r2SCAN run on Sr2Rh3PdSn4 (No. 115) finished: elastic tensor component C44 = 15.7 GPa
r2SCAN+U run on NiBO3 (R-3c) (remark: elastically unstable) finished: elastic tensor component C11 = 236 GPa, elastic tensor component C12 = 241 GPa, elastic tensor component C44 = 25.2 GPa, elastic tensor component C14 = -54.5 GPa